DFT results

- w-aluminum nitride, V_N-V_Al complex, charge +1, spin 1/2, about C1 symmetry, nucleus: N with 4 Al at 1.88 to 1.90 Å, 2.91 Å from the atom with the most spin, the lower in isotropic coupling's size of 2 such: r2SCAN on HSE06 geometries (remark: in a test radical the isotropic part was over 25% off the all-electron value) ¹⁴N isotropic hyperfine coupling constant 4.01 MHz, ¹⁴N dipolar HFCC A_dip (A∥ = A_iso + 2A_dip) 1.93 MHz
- C–Ti pair (neutral atoms, isolated), most stable electronic state found within the spin-unrestricted approach: scalar-relativistic r2SCAN ⟨S**2⟩ at r = 0.8 Å 2.00, ⟨S**2⟩ at r = 0.9 Å 2.00, ⟨S**2⟩ at r = 1 Å 0.35, ⟨S**2⟩ at r = 1.1 Å 0.14, ⟨S**2⟩ at r = 1.2 Å 0.03, ⟨S**2⟩ at r = 1.3 Å 0.09
- CH3Cl adsorbed on Ni(111): rev-vdW-DF2 (remark: this method missed its lab check) E_ads (negative if bound) -0.48 eV, formation energy relative to CH4(g), HCl(g) and H2(g) 0.36 eV
- bare Cu(111), reaction AlCl3 → AlCl2* + Cl*, 0.88 nm² cell, gas at 10 Pa: transition-state theory on optB88-vdW//r2SCAN+rVV10 (remark: r2SCAN+rVV10 missed its lab check on sticking probabilities) Arrhenius activation energy for reaction from the adsorbed state (250 °C) 0.24 eV, base-10 logarithm of the unimolecular rate constant from the adsorbed state in s⁻¹ at 250 °C 10.2, log10 of the back-reaction rate constant in s⁻¹ at 250 °C 11.7, log10 of the site-normalised forward rate (s⁻¹) at 250 °C, reverse step neglected 4.3
- amorphous In-Ga-Zn-O (In:Ga:Zn = 1:3:2), Ga atom (with a share of the trapped electrons; neighbours O at 1.85, 1.89 and 1.99 Å; nearest metal Ga at 2.53 Å; 1.61 Å from the defect) at an O vacancy (charge 0; the missing O was bonded to 3 Ga; nearest metals Ga at 1.4 Å, Ga at 1.6 Å, Ga at 3.3 Å, Zn at 3.3 Å and Zn at 3.3 Å): r2SCAN ΔSCF (remark: not checked against measurements; a learned potential made the glass) Ga 2p XPS binding energy shift vs. the mean over Ga atoms in the defect-free film -0.37 eV
- amorphous Si36N22C28H54 (SiCN:H, [H] = 39 at.%), one CO2 molecule, one cell's bottleneck, 12 Si/5 C/7 N ring, center 1.79 Å from nearest pristine-glass atom, min. contact 1.99 Å (O–H): r2SCAN+rVV10 (remark: the glass is a bond-switching model; for the intact gas, which may also react with the glass) jump length across the barrier 4.4 Å, maximum net host-atom displacement Δr_max for the jump 0.8 Å, diffusion barrier of that individual hop from its less stable site, with coarser settings 0.18 eV, energy barrier for that single jump from its lower-energy side at coarser settings 1.46 eV
- gas-phase dissociative ionization e⁻ + SnEt3Cl → SnEt2Cl⁺ + C2H5 + 2 e⁻: r2SCAN-D4//ωB97X-D3(BJ) (remark: not checked against measurements) thermochemical threshold Eth(0 K) 9.20 eV
- Hf (hafnium) (space group P63/mmc), Cu in solid solution: PBEsol on r2SCAN geometries (remark: the same calculation in r2SCAN missed its lab check on differences between solutes) equilibrium activation energy for diffusion by the vacancy mechanism, relative to its most stable site 3.08 eV
- N(CH3)3 adsorbed on the Rh(111) surface precovered with 9.9 × 10^14 AlCl/cm², lateral cell area: 1.01 nm²: optB88-vdW//rev-vdW-DF2 (remark: the same calculation in rev-vdW-DF2 missed its lab check on clean surfaces) E_ads (negative if bound) -0.52 eV
- InGaZnO4 (space group P2/m), vacancy of O next to a vacancy of O, with its cations ordered, on the O site with 2 Ga + 2 Zn neighbours at a mean 1.99 Å and the O site with 2 Ga + 2 Zn neighbours at a mean 1.99 Å, net spin 1 μB at charge +1 and 0 μB at charge 0, in a metastable form at charge +1: HSE06 + one-dimensional multiphonon theory (remark: one charge is never the lowest (negative U); other routes probably dominate; such values missed their lab check badly, and real capture can be far faster) direct MPE electron capture cross section at room temperature (initial charge +1) 5.8e-17 cm², direct MPE electron capture cross section at 150 K (initial charge +1) 1.1e-16 cm², direct MPE electron capture cross section at 450 K (initial charge +1) 3.8e-17 cm², electron trapping coefficient at room temperature via direct multiphonon emission, trap charge state +1 prior to capture 1.4e-09 cm³/s, Eσ for electron capture near 300 K, initial charge state q = +1 -0.03 eV
- gas-phase ion-pair formation e⁻ + GaCl2(OMe) → GaCl(OMe)⁺ + Cl⁻ + e⁻: PBE0-D3(BJ)//ωB97X-D3(BJ) (remark: not checked against measurements) thermochemical threshold Eth(0 K) 8.43 eV
- surface reaction SiH3N(CH3)2* → SiH2N(CH3)2* + H* on the Si-terminated IrSi(011) surface (axes b < a < c): harmonic transition-state theory on r2SCAN+rVV10//rev-vdW-DF2 (remark: the same calculation in rev-vdW-DF2 missed its lab check on barriers; a pose with a barely broken bond is lower; it probably has a faster way to split; the saddle is mainly another motion than the bond's breaking) log10 of the forward rate coefficient in s⁻¹ at 200 °C 11.4, log10 of the forward rate coefficient in s⁻¹ at 300 °C 11.5, log10 of the forward rate coefficient in s⁻¹ at 400 °C 11.6
- amorphous In-Ga-Zn-O (In:Ga:Zn = 2:2:1), In atom (bonded to 6 O at 2.09 to 2.44 Å), undefected host, quenched structure no. 7: r2SCAN (remark: such values missed their lab check, which had only other elements; a learned potential made the glass) C_Q(¹¹⁵In) -240 MHz, quadrupolar asymmetry parameter ηQ 0.69
- Mg-substituted polar orthorhombic ZrO2 with Mg on 3.12% of cation sites and 1.56% of the O sites vacant to compensate it, (111) epitaxial film, biaxial strain of -1%, alloy modelled by one Zr31MgO63 SQS, spatially uniform switching via a tetragonal structure: r2SCAN+rVV10 mean anion displacement relative to the cations 0.550 Å, effective charge of an anion over its travel -1.97 e
- PF3* on Ir(111), lateral cell area: 1.03 nm²: r2SCAN+rVV10//rev-vdW-DF2 coverage-averaged adsorption energy at 6.8/nm², per adsorbate, negative when stable -1.87 eV
- gas-phase oxidative addition of CH3CH2I to Rh(CH2CHCH2)(CO) to form Rh(CH2CHCH2)(C2H5)I(CO): ωB97M-V//ωB97X-D3(BJ) (remark: this method missed its lab check on activation energies; backside and radical paths weren't searched) ΔH‡(298 K) relative to separated reactants on the singlet surface -30.0 kJ mol⁻¹